Calculated properties

At the optB88-vdW level, tetragonal BaGa2SnO6 (P4/mmm) shows an electronic density of states near the Fermi level (within about 0.2 eV) of 0.395 states/eV per atom.

According to r2SCAN meta-GGA, Ir3Pt2Ag (Cm) has an electronic density of states near the Fermi level (within about 0.2 eV) of 1.088 states/eV per atom.

According to DFT (PBEsol), monoclinic TiPd2Ag4 (C2/m) has an electronic density of states near the Fermi level (within about 0.2 eV) of 0.482 states/eV per atom.

At the DFT (PBEsol) level, tetragonal KHg4Bi3 (P4/mmm) (-4.5% biaxial strain in the (001) plane) (remark: doubtful) shows an electronic density of states near the Fermi level (within about 0.2 eV) of 0.526 states/eV per atom.

According to AM05, trigonal Nb2Ta3Mo4 (P-3m1) (on the lattice of Nb2W3Mo4) has an electronic density of states near the Fermi level (within about 0.2 eV) of 0.669 states/eV per atom.

According to BEEF-vdW, rhombohedral Ga (R-3m) has an electronic density of states near the Fermi level (within about 0.2 eV) of 0.460 states/eV per atom.

At the WC level, tetragonal SrPt2SnGe (P4/nmm) shows an electronic density of states near the Fermi level (within about 0.2 eV) of 0.464 states/eV per atom.

At the HSE06 hybrid DFT level, tetragonal CrPd5Cu2 (I4/mmm) (remark: not the ground state; doubtful: the cell isn't fully relaxed) shows an electronic density of states near the Fermi level (within about 0.2 eV) of 0.389 states/eV per atom, a degree of spin polarisation around E_F of 41.96 % and a largest local magnetic moment (spin contribution) of 3.632 μ_B.

According to LDA (VWN), hexagonal Mn5Co (P-62m) has an electronic density of states near the Fermi level (within about 0.2 eV) of 1.233 states/eV per atom.

At the BEEF-vdW level, Au2Ag6As (Immm) shows an electronic density of states near the Fermi level (within about 0.2 eV) of 0.322 states/eV per atom.

At the OFR2 level, tetragonal Tl2CuCl2Br2 (I4/mmm) shows an electronic density of states near the Fermi level (within about 0.2 eV) of 0.491 states/eV per atom.

According to GFN1-xTB (tight binding), 1T-TiS2 (P-3m1) (+2% uniaxial strain along [0001]) (remark: doubtful: it relaxed to a cell whose proportions differ from the given one's by over 8%) has an electronic density of states near the Fermi level (within about 0.2 eV) of 1.580 states/eV per atom, an avg. Fermi velocity v_F of 0.495 10⁵ m/s, a total energy per atom referenced to zero strain of 0.847 meV/atom and a longitudinal stress in uniaxial tension (+) or compression (−) of 1.204 GPa.